Q: What does r2SCAN ΔSCF on r2SCAN+rVV10 geometries give for a C atom (bonded to 3 H and Al; one of 2 alike) of intact adsorbed AlMe2(OiPr) on OH-terminated amorphous SiO2 (4.1 OH nm⁻²) (surface coverage 0.69 nm⁻²) (remark: its lab check passed, but had no case like this; one small patch, and a learned potential made the glass; the surface is metastable, as it has a lower form; at best metastable, as a reacted form is lower)?
A: The carbon 1s ionisation energy referred to the adsorbate-free surface's vacuum level after calibration against a single measured line is 288.90 eV.